{"compound": "Fe2CoNi3", "space_group": "Cmmm, no. 65", "method": "DFT-r2SCAN", "average Bader volume of Fe [Å³]": 10.5, "average Bader volume of Co [Å³]": 10.8, "average Bader volume of Ni [Å³]": 11.4}
{"compound": "Sc2Pt4GaSn", "space_group": "Amm2, no. 38", "method": "DFT-r2SCAN", "average Bader volume of Sc [Å³]": 10.3, "average Bader volume of Pt [Å³]": 22.5, "average Bader volume of Ga [Å³]": 13.2, "average Bader volume of Sn [Å³]": 17.2}
{"compound": "As5Te7I", "space_group": "Cm", "method": "r²SCAN+rVV10", "average Bader volume of As [Å³]": 22.2, "average Bader volume of Te [Å³]": 35.3, "average Bader volume of I [Å³]": 37.1}
{"compound": "Mg5CuAg2", "space_group": "Pbam, no. 55", "method": "DFT-r2SCAN", "average Bader volume of Mg [Å³]": 7.2, "average Bader volume of Cu [Å³]": 33.4, "average Bader volume of Ag [Å³]": 38.5}
{"compound": "Ba2SrMgIn2", "space_group": "Pmc21", "method": "DFT-r2SCAN", "average Bader volume of Ba [Å³]": 35.6, "average Bader volume of Sr [Å³]": 23.8, "average Bader volume of Mg [Å³]": 14.9, "average Bader volume of In [Å³]": 58.1}
{"compound": "Co2ZrGe4O12", "space_group": "P4/nbm", "method": "r²SCAN+U", "average Bader volume of Co [Å³]": 9.9, "average Bader volume of Zr [Å³]": 9.7, "average Bader volume of Ge [Å³]": 7.3, "average Bader volume of O [Å³]": 13.4}
{"compound": "Sr4Pd2Cu", "space_group": "Cm, no. 8", "method": "DFT-r2SCAN", "average Bader volume of Sr [Å³]": 25.5, "average Bader volume of Pd [Å³]": 40.1, "average Bader volume of Cu [Å³]": 38.8}
{"compound": "Ni7Pt3", "space_group": "C2/m", "method": "DFT-r2SCAN", "average Bader volume of Ni [Å³]": 10.3, "average Bader volume of Pt [Å³]": 16.6}
{"compound": "C6H9NO4", "space_group": "P212121", "method": "r²SCAN+rVV10", "average Bader volume of C [Å³]": 6.3, "average Bader volume of H [Å³]": 4.9, "average Bader volume of O [Å³]": 15.7, "average Bader volume of N [Å³]": 14.0}
{"compound": "SnIr3Te5", "space_group": "P2/m, no. 10", "method": "DFT-r2SCAN", "average Bader volume of Sn [Å³]": 21.4, "average Bader volume of Ir [Å³]": 21.4, "average Bader volume of Te [Å³]": 25.6}
{"compound": "Ni5Ge", "space_group": "C2/m, no. 12", "method": "DFT-r2SCAN", "average Bader volume of Ni [Å³]": 10.6, "average Bader volume of Ge [Å³]": 12.3}
{"compound": "CaIn2O4", "space_group": "Fd-3m, no. 227", "method": "DFT-r2SCAN", "average Bader volume of Ca [Å³]": 13.8, "average Bader volume of In [Å³]": 12.0, "average Bader volume of O [Å³]": 15.5}
{"compound": "Pd4Te", "space_group": "Fdd2, no. 43", "method": "DFT-r2SCAN", "average Bader volume of Pd [Å³]": 16.1, "average Bader volume of Te [Å³]": 18.6}
{"compound": "ZrSi2", "space_group": "Cmmm", "method": "DFT-r2SCAN", "average Bader volume of Zr [Å³]": 13.9, "average Bader volume of Si [Å³]": 18.5}
{"compound": "C11H19NO6", "space_group": "P21, no. 4", "method": "r²SCAN+rVV10", "average Bader volume of C [Å³]": 7.3, "average Bader volume of H [Å³]": 6.1, "average Bader volume of O [Å³]": 16.0, "average Bader volume of N [Å³]": 12.8}
{"compound": "Sr2Ir3PdAs4", "space_group": "P-4m2, no. 115", "method": "DFT-r2SCAN", "average Bader volume of Sr [Å³]": 17.1, "average Bader volume of Ir [Å³]": 22.0, "average Bader volume of Pd [Å³]": 18.9, "average Bader volume of As [Å³]": 18.0}
{"compound": "MgHfRhZn", "space_group": "F-43m, no. 216", "method": "DFT-r2SCAN", "average Bader volume of Mg [Å³]": 5.5, "average Bader volume of Hf [Å³]": 14.7, "average Bader volume of Rh [Å³]": 26.7, "average Bader volume of Zn [Å³]": 19.2}
{"compound": "Ag2GaGeSe4", "space_group": "I-4, no. 82", "method": "r²SCAN+rVV10", "average Bader volume of Ag [Å³]": 23.6, "average Bader volume of Ga [Å³]": 15.1, "average Bader volume of Ge [Å³]": 19.7, "average Bader volume of Se [Å³]": 30.6}
{"compound": "RaCe2VO5", "space_group": "Immm, no. 71", "method": "r²SCAN+U", "average Bader volume of Ra [Å³]": 27.3, "average Bader volume of Ce [Å³]": 17.8, "average Bader volume of V [Å³]": 9.2, "average Bader volume of O [Å³]": 13.6}
{"compound": "MnFe3Pd12", "space_group": "P4/mmm, no. 123", "method": "DFT-r2SCAN", "average Bader volume of Mn [Å³]": 10.9, "average Bader volume of Fe [Å³]": 10.8, "average Bader volume of Pd [Å³]": 15.7}
{"compound": "C2H8N4O3", "space_group": "P21/c, no. 14", "method": "r²SCAN+rVV10", "average Bader volume of C [Å³]": 4.0, "average Bader volume of H [Å³]": 2.3, "average Bader volume of O [Å³]": 17.6, "average Bader volume of N [Å³]": 14.9}
{"compound": "C7H9N3S", "space_group": "P21/c", "method": "r²SCAN+rVV10", "average Bader volume of C [Å³]": 10.3, "average Bader volume of H [Å³]": 5.3, "average Bader volume of N [Å³]": 13.3, "average Bader volume of S [Å³]": 33.0}
{"compound": "KPrSiSe4", "space_group": "P21", "method": "r²SCAN+rVV10", "average Bader volume of K [Å³]": 22.1, "average Bader volume of Pr [Å³]": 20.7, "average Bader volume of Si [Å³]": 7.8, "average Bader volume of Se [Å³]": 37.2}
{"compound": "FeScIn2O6", "space_group": "R3, no. 146", "method": "r²SCAN+U", "average Bader volume of Fe [Å³]": 7.9, "average Bader volume of Sc [Å³]": 8.4, "average Bader volume of In [Å³]": 12.0, "average Bader volume of O [Å³]": 13.0}
{"compound": "V10Ge6N", "space_group": "P-31m, no. 162", "method": "DFT-r2SCAN", "average Bader volume of V [Å³]": 10.7, "average Bader volume of Ge [Å³]": 18.2, "average Bader volume of N [Å³]": 10.1}
{"compound": "CsAgMn2Cl6", "space_group": "C2/c", "method": "r²SCAN+U+rVV10", "average Bader volume of Cs [Å³]": 36.8, "average Bader volume of Ag [Å³]": 20.2, "average Bader volume of Mn [Å³]": 12.6, "average Bader volume of Cl [Å³]": 31.1}
{"compound": "La5Ru2Ge", "space_group": "I4/mcm, no. 140", "method": "DFT-r2SCAN", "average Bader volume of La [Å³]": 25.2, "average Bader volume of Ru [Å³]": 27.3, "average Bader volume of Ge [Å³]": 35.1}
{"compound": "ordered Zr0.25Ti0.75Fe", "space_group": "P4/mmm, no. 123", "method": "DFT-r2SCAN", "average Bader volume of Zr [Å³]": 13.8, "average Bader volume of Ti [Å³]": 10.6, "average Bader volume of Fe [Å³]": 17.4}
{"compound": "Zr4AlSn", "space_group": "I422, no. 97", "method": "DFT-r2SCAN", "average Bader volume of Zr [Å³]": 20.2, "average Bader volume of Al [Å³]": 21.5, "average Bader volume of Sn [Å³]": 29.5}
{"compound": "Ba4PdBi8", "space_group": "Pmm2, no. 25", "method": "r²SCAN+rVV10", "average Bader volume of Ba [Å³]": 28.5, "average Bader volume of Pd [Å³]": 23.2, "average Bader volume of Bi [Å³]": 39.3}
{"compound": "Sr2SmCu2GaO7", "space_group": "Ima2, no. 46", "method": "r²SCAN+U", "average Bader volume of Sr [Å³]": 16.4, "average Bader volume of Sm [Å³]": 14.3, "average Bader volume of Cu [Å³]": 9.8, "average Bader volume of Ga [Å³]": 9.6, "average Bader volume of O [Å³]": 13.6}
{"compound": "C22H28MgN2O10", "space_group": "P-1, no. 2", "method": "r²SCAN+rVV10", "average Bader volume of N [Å³]": 14.4, "average Bader volume of H [Å³]": 4.9, "average Bader volume of Mg [Å³]": 4.8, "average Bader volume of C [Å³]": 10.0, "average Bader volume of O [Å³]": 17.1}